Calculated properties

Pd6GeBi in P4/mmm by r²SCAN -> E_f -0.3 eV per atom
Ti2IrPt in P4/mmm by r²SCAN -> E_f -0.9 eV per atom